{"formula": "cubic Ba3Ir4Ge4", "sg": "I-43m", "xc": "r2SCAN meta-GGA", "5p orbital population per Ba atom (occupied states)": 5.9, "centre of gravity of the occupied Ba 5p states with respect to the Fermi energy [eV]": -13.34, "5d orbital population per Ir atom (occupied states)": 8.2, "centre of gravity of the occupied Ir 5d states with respect to the Fermi energy [eV]": -2.70, "4s orbital population per Ge atom (occupied states)": 1.6, "centre of gravity of the occupied Ge 4s states with respect to the Fermi energy [eV]": -8.76}